Q: What does r2SCAN give for WSi2 [I4/mmm, #139] (C11b phase, under uniaxial compressive stress along [001]) (remark: past the first instability in r2SCAN)?
A: The shortest Si–Si bond length at peak stress among bonds present in the unstrained crystal is 1.75 Å, the largest separation of initially neighboring silicon atoms at the highest stress reached is 2.70 Å, the d_min(W–Si) at peak stress (neighbor pairs of the unstrained lattice) is 1.86 Å and the length of the longest original W–Si bond at the stress maximum is 2.66 Å.

Q: What does scalar-relativistic ωB97M-V give for a single gas-phase pair of neutral Ru and Te atoms (for the lowest-energy unrestricted determinant found) (remark: unlike r2SCAN's)?
A: The net number of unpaired electrons at 1.4 Å is 2.

Task: estimate the r²SCAN + spin-orbit coupling + Boltzmann transport with a constant relaxation time result for BaPdAs2 [Cmcm, #63] (DFT-r2SCAN optimised structure, c0 < a0 < b0) (remark: the same calculation in r2SCAN missed its lab check on Hall coefficients for a constant mean free path; may not be converged; so anisotropic that a polycrystal's value can lie far from the mean).
Answer: low-field ordinary Hall constant at 295 K for a field applied along the a direction (positive if hole-like) -4.89 ×10⁻¹⁰ m³/C, low-field ordinary Hall constant at 295 K for a field applied along the b direction (positive if hole-like) 1.21 ×10⁻¹⁰ m³/C, 295 K low-field ordinary Hall coefficient (B along c, electrons negative, holes positive) 7.50 ×10⁻¹⁰ m³/C and directional mean of the ordinary Hall coefficient for ωcτ ≪ 1 at 295 K (RH < 0 for electrons) 1.27 ×10⁻¹⁰ m³/C

Q: What does transition-state theory on rev-vdW-DF2//r²SCAN+rVV10 give for tricarbonyl(trimethylenemethane)ruthenium adsorbed on amorphous SiO2 with 4.1 Si-CH3 groups/nm² (1.45 nm² surface unit cell) (remark: not checked against measurements; one patch of a glass that a learned potential made; the slab may have a lower form)?
A: The decadic logarithm of the molecular desorption rate constant in s⁻¹ at 150 °C is 12.4.

Q: What does r2SCAN give for S substituting for Si at the coincidence interface of tetragonal MoSi2(110) with bcc Ta(110) (substituting on the most compressed Si site, one solute atom per 1.06 nm², matched at 3:7 surface cells, rotated by 24.7°, Ta strained by 1.4% and -3.1%) (remark: not checked against measurements; an idealized interface, with no sites tried inside the Ta)?
A: The segregation energy relative to a substitutional site in bulk MoSi2 (negative = favorable segregation) is -0.79 eV.

Q: What does detailed balance with unit sticking on r²SCAN+rVV10//rev-vdW-DF2 give for Al(N(CH3)2)2(Me-AMD) adsorbed on the Al/Co-terminated CoAl(110) surface (Me-amd: N,N'-dimethylacetamidinate) (remark: the same calculation in rev-vdW-DF2 missed its lab check on binding energies; the slab's lower magnetic state isn't used)?
A: The log10 k_des(200 °C) in s⁻¹ is -3.3, the log10 k_des(300 °C) in s⁻¹ is 1.2 and the log10 k_des(400 °C) in s⁻¹ is 4.3.

Q: What does LAK + Landauer transport give for carbon at a Σ5 coincidence-site-lattice symmetric tilt boundary in fcc Ir, (210) plane and [001] tilt axis (interstitial solute, areal density 1.21 nm⁻²) (remark: the same calculation in r2SCAN missed its lab check on pure metals' clean boundaries; may not be converged)?
A: The excess specific resistance relative to the clean boundary is 0.004 fΩ m², the AR is 0.488 fΩ m², the mean electron reflection probability is 49.6 % and the area-normalized Landauer conductance is 1.017 ×10¹⁵ S/m².

Task: estimate the CCSD(T)//PBE0-D3(BJ) result for the gas-phase reaction La(NEtMe)3 → La(NHMe)(NEtMe)2 + C2H4 (remark: not checked against measurements).
Answer: ΔH_rxn at 298 K 79.5 kJ mol⁻¹

Q: What does r2SCAN give for interstitial W (W(i)) in 4H-SiC (energetically preferred configuration in each charge state) (remark: not checked against measurements)?
A: The (+/0) donor level above the valence band is 1.51 eV, the pressure coefficient of ε(+1/0) − EV is -2 meV/GPa and the pressure derivative of the (+1/0) level depth below the conduction-band minimum is 5 meV/GPa.

Q: What does r2SCAN give for P63mc ZnO containing 1.2×10²¹ cm⁻³ of Ta_Zn substitutional defects (2.78% of Zn sites) (periodic array of neutral dopants, at the undoped r2SCAN lattice, lowest competing form, site symmetry m) (remark: not checked against measurements)?
A: The E − E(preferred form, site symmetry 3m) is 0.54 eV, the interatomic distance from Ta averaged over its first nearest neighbors (1NN) is 1.938 Å, the smallest interatomic separation between Ta and its nearest neighbors (NN) is 1.931 Å, the maximum Ta–ligand bond length is 1.946 Å, the distance of Ta from the ideal lattice position is 0.05 Å and the total magnetic moment per dopant is 0.94 μ_B.

Task: estimate the HSE06 result for interstitial Fe (Fe(i)) in corundum-type Ga2O3 (chemical potentials referenced to the elemental phases) (remark: a lower state may be missing; a hybrid suits this metal reservoir poorly; not checked against measurements).
Answer: formation energy for EF in the middle of the band gap 0.38 eV, most stable charge state with the Fermi level at midgap 2 e, E_f(q = +4, EF = E_VBM) -7.21 eV, E_f(q = +3, EF = E_VBM) -6.32 eV, E_f(q = +2, EF = E_VBM) -4.25 eV and E_f(q = +1, EF = E_VBM) 0.21 eV

Task: estimate the scalar-relativistic Hartree-Fock result for a single gas-phase pair of neutral Tc and I atoms (collision: head-on, energy: CM frame, electronic state: lowest found) (remark: not checked against measurements).
Answer: distance of closest approach at 1000 eV 0.715 Å and distance of closest approach at 3000 eV 0.513 Å

Task: estimate the rev-vdW-DF2 result for W-substitutional La in freestanding ML 2H-WS2 (remark: such values missed their lab check).
Answer: (+/0) donor level above the valence band -0.10 eV, (+/0) donor level below the conduction band 1.97 eV, (+1/0) charge transition level relative to the vacuum level -6.03 eV, (0/−) acceptor level above the valence band 0.72 eV, (0/−) acceptor level below the conduction band 1.14 eV and (0/-1) charge transition level relative to the vacuum level -5.21 eV

Task: estimate the HSE06 (partly with r²SCAN force constants) + T-matrix and Boltzmann transport result for the N vacancy in c-BN (defect charge +3, carrier-phonon scattering not included) (remark: the same calculation in r2SCAN missed its lab check on dopants that give free carriers; the defect's scattering is probably a little low; a lower structure may have been missed; this charge state may not be the stable one).
Answer: critical defect concentration for a 10% drop in κL at 300 K 2.5e+18 per cm³ and critical defect concentration for a 50% drop in κL at 300 K 3.5e+19 per cm³

Task: estimate the HSE06 on r²SCAN geometries result for a Zn atom (bonded to 4 O; 3.20 Å from the defect) at an O vacancy holding two H (charge 0; as two H on metals; the missing O was bonded to 2 Ga and 1 Zn; nearest metals Ga at 1.7 Å, Zn at 1.9 Å, Ga at 2.9 Å, Zn at 3.4 Å and Zn at 3.6 Å) in Ga-Zn-O in the amorphous phase (Ga:Zn at. ratio 1:5) (remark: such values missed their lab check; a learned potential made the glass; includes a lasting rearrangement of the glass; the sign means little, as η is near 1).
Answer: ⁶⁷Zn NMR quadrupolar coupling parameter C_Q 17.0 MHz

Q: What does RPBE//PBE0-D3(BJ) give for the gas-phase reaction C2H2 → CHC + H?
A: The ΔrH(298 K) is 539.6 kJ mol⁻¹.